First-principles data

- C40 tantalum disilicide [P6$_2$22]: r2SCAN + spin-orbit coupling + Boltzmann transport (remark: the same calculation in r2SCAN missed its lab check) a-axis electron mean free path at 295 K, ρλ/ρ$_{ph}$ 4.94 nm, electron mean free path in the c direction at 295 K, as the ρλ product over the electron-phonon resistivity 9.77 nm, current-weighted electron MFP along a at 295 K 5.86 nm, c-axis electron mean free path at 295 K (current-weighted average) 13.1 nm
- alpha-quartz silica [P3$_2$21], $\mathrm{Mg_{Si}}$ center, μ$_{tot}$(q = +1) = 1 μB, μ$_{tot}$(q = 0) = 0 μB: HISS (remark: it has rearranged away from the named sites; the same atoms are lower as another defect) generalised configuration coordinate offset ΔQ between the +1 and 0 charge states 3.41 amu^½ Å, max. atomic displacement, +1/0 0.40 Å
- GaAs (F-43m) with Ge on 3.12% of the As sites (6.9×10²⁰ cm⁻³), periodic array of neutral dopants, at the undoped r2SCAN lattice, no spin-orbit coupling: HSE06 on r2SCAN geometries (remark: not checked against measurements) ε$_v$ − ε$_F$ 0.219 eV, energy difference between the conduction band edge and the Fermi level (E$_c$ − E$_F$) 1.453 eV
- wurtzite Al$_{0.83}$Sc$_{0.17}$N with 33.3% Ga on the cation sublattice, zero stress, one Al$_{24}$Ga$_{16}$Sc$_8$N$_{48}$ special quasirandom structure (SQS): r2SCAN+rVV10 (remark: this method missed its lab check) electronic dielectric constant in the basal plane 4.97, extraordinary component of the high-frequency dielectric tensor, E ∥ c 5.15